crystal, case, theory, remark, "log10 of the site-normalized net reaction rate in s⁻¹ at 150 °C, with competing channels neglected", "log10 of the site-normalized net reaction rate in s⁻¹ at 250 °C, with competing channels neglected", "log10 of the site-normalized net reaction rate in s⁻¹ at 350 °C, with competing channels neglected"
clean TiN(100) surface, "reaction RuO4 → RuO3* + O* at a full inhibitor layer of 3-hexyne (bound by hexyne → C6H9* + ½ H2; 2.8 per nm²), less one molecule per cell,, 1.78 nm² cell, gas at 10 Pa", transition-state theory on rev-vdW-DF2//r²SCAN+rVV10, "not checked against measurements; from a constrained structure, not a true saddle; its electronic state is in doubt; no saddle was found; other bonds change too; with estimated vibrations", 4.3, 4.3, 4.2